{"formula": "freestanding (111)-oriented Hf₀.₅Zr₀.₅O₂ thin film 3 cation layers thick, cut from the ferroelectric orthorhombic Pca2_1 phase", "case": "c-axis polarization, plane-by-plane Hf/Zr alternation, top and bottom each with 4 × (2 F in place of one O) per 45 Å² cell", "xc": "HSE06 on r2SCAN+rVV10 geometries", "remark": "not checked against measurements; includes the effect of the field from its faces' net charge; it may have no barrier to the lower form; only metastable", "surface excess energy per unit area, averaged over the top and bottom surfaces and referenced to the crystal and free HF and H₂O at 0 K [J m-2]": -0.841, "excess energy over the bulk monoclinic (P21/c) polymorph and free HF and H₂O molecules at 0 K [meV per cation]": -330.5}
{"formula": "freestanding (001)-oriented ZrO₂ thin film 5 cation layers thick, cut from the ferroelectric orthorhombic Pca2_1 phase", "case": "polar axis [001], no adsorbates, faces labeled by the initial (as-cut) polarization direction", "xc": "one-shot HSE06 on r2SCAN+rVV10 orbitals and geometries", "remark": "not checked against measurements; the film left that phase as it relaxed, and what it became depends on the search", "surface excess energy per unit area relative to the parent crystal, averaged over both sides [J m-2]": 1.378, "energy measured from that of the bulk P21/c monoclinic structure [meV per cation]": 521.4}
{"formula": "unsupported w-ZnO(0001) film (P6_3mc, 6 cation layers)", "case": "2×2 surface unit cell, area 36 Å², 3 Cl⁻ added to the positively charged face and an equal number of H⁺ to the negatively charged face", "xc": "PBEsol on r2SCAN+rVV10 geometries", "remark": "not checked against measurements; unsure, as the film's gap is nearly or fully closed in r2SCAN+rVV10; includes the effect of the field from its faces' net charge", "surface excess energy per unit area relative to the parent crystal and gaseous HCl at 0 K, averaged over both sides [J m-2]": 0.312, "formation energy from bulk wurtzite (P63mc) and free HCl molecules at 0 K [meV per cation]": 58.7}
{"formula": "isolated slab of 3 cation layers cleaved from bulk α-Ga₂O₃ (corundum, R3̄c) along the (101̄0) plane", "case": "pristine surface, indexed using lattice parameters 5.0, 5.0 and 13.4 Å", "xc": "r2SCAN on r2SCAN+rVV10 geometries", "remark": "not checked against measurements; the film left that phase as it relaxed, and what it became depends on the search", "surface excess energy per unit area relative to the parent crystal, averaged over both sides [J m-2]": 1.392, "ΔE vs. bulk β (C2/m) [meV per cation]": 999.8, "absolute electrostatic potential energy difference between the vacuum regions on either side of the slab [eV]": 0.66}